Computed values

With r²SCAN, we obtain for the bcc Ta(110) / bcc W(110) junction (listed from the bottom up, strained by up to 2.1%, close-packed rows parallel) (remark: this method missed its lab check; an idealized interface) a work of adhesion between the lower Ta and the upper W of 6.51 J m⁻². Calculations on the tungsten/molybdenum/tungsten junction (all body-centered cubic, (110) interfaces, 7 atomic layers of molybdenum) (listed from the bottom up, strained by up to 0.4%, close-packed rows parallel) with RPBE (remark: the same calculation in r2SCAN missed its lab check; an idealized interface) yield an adhesion energy of the Mo/upper W interface of 5.77 J m⁻². With RPBE, we obtain for the D513 Ni2Al3(11-20) / 7 atomic planes of N-terminated rock-salt TiN(111) / D513 Ni2Al3(11-20) junction (listed from the bottom up, matched at 3:14:3 surface cells, strained by up to 4.1%, each crystal's close-packed rows turned from the last one's by 17° then 17°) (remark: the same calculation in r2SCAN missed its lab check; an idealized interface; a lower structure may exist) a work of adhesion between the TiN and the upper Ni2Al3 of 2.60 J m⁻². With GGA-PBEsol, we obtain for the HCP Ru (0001)/rock-salt TaN (001) (4 atomic planes)/HCP Ru (0001) stack (listed from the bottom up, matched at 15:10:15 surface cells, strained by up to 1.8%, each crystal's close-packed rows turned from the last one's by 4° then 4°) (remark: the same calculation in r2SCAN missed its lab check; an idealized interface) an adhesion energy between the TaN and the upper Ru of 3.82 J m⁻². Calculations on Mo(110) under a methylated silica monolayer that faces it with 4 hydroxyl groups per Si8O12 cell (a model of a low-k dielectric) with rev-vdW-DF2 (remark: not checked against measurements; an idealized interface) yield an adhesion energy of 0.329 J m⁻². Calculations on the Ir/Ru/Ir sandwich with fcc (111) leads and a 2-plane hcp Ru(0001) spacer (listed from the bottom up, strained by up to 0.4%, close-packed rows parallel, the two leads aligned) with RPBE (remark: the same calculation in r2SCAN missed its lab check; an idealized interface) yield an adhesion energy of the Ru/upper Ir interface of 4.64 J m⁻². Calculations on the L12 Al3Sc(111) / 6 atomic planes of rock-salt TiN(001) / L12 Al3Sc(111) junction (listed from the bottom up, matched at 3:10:3 surface cells, strained by up to 2.3%, close-packed rows parallel, the two leads aligned) with r²SCAN (remark: this method missed its lab check; an idealized interface) yield a work of adhesion between the TiN and the upper Al3Sc of 1.25 J m⁻². Calculations on the bcc Mo(110) / L12 Zr3Al(111) junction (listed from the bottom up, matched at 18:4 surface cells, strained by up to 2.3%, close-packed rows parallel) with GGA-PBEsol (remark: the same calculation in r2SCAN missed its lab check; an idealized interface) yield a Wad of the Mo/Zr3Al interface with Mo below of 4.47 J m⁻². With GGA-PBEsol, we obtain for the coincidence interface of C54 TiSi2(001) with Ti-terminated TiN(111) (matched at 7:19 surface cells, rotated by 4.2°, TiN strained by -3.1% and -3.6%, with a the shortest axis and c the longest) (remark: the same calculation in r2SCAN missed its lab check; an idealized interface; the partner is strained, as a thick film wouldn't be; the interface was relaxed in a higher electronic state; its electronic or magnetic state is unsure) an adhesion energy of 4.16 J m⁻². Calculations on the bcc W(110) / one sheet of graphene / bcc W(110) junction (listed from the bottom up, matched at 8:11:8 surface cells, strained by up to 2%, each crystal's close-packed rows turned from the last one's by 11° then 11°, taking the sheet's zigzag rows) with rev-vdW-DF2 (remark: the same calculation in r2SCAN missed its lab check; an idealized interface; a layer is distorted or partly rebuilt) yield a work of adhesion (between the graphene and the upper W) of 1.21 J/m². Calculations on the C11b MoSi2(110) / 4 atomic planes of hcp Ru(0001) / C11b MoSi2(110) junction (listed from the bottom up, matched at 1:3:1 surface cells, strained by up to 2.4%, close-packed rows parallel) with RPBE (remark: the same calculation in r2SCAN missed its lab check; an idealized interface) yield a Wad of the Ru/upper MoSi2 interface of 3.91 J m⁻². Calculations on the coincidence interface of Cu(111) with Ta-terminated rock-salt TaN(111) (matched at 13:9 surface cells, rotated by 13.9°, TaN strained by -2.3% and -2.3%) with GGA-PBEsol (remark: the same calculation in r2SCAN missed its lab check; an idealized interface; the partner has distorted) yield an adhesion energy of 4.32 J m⁻².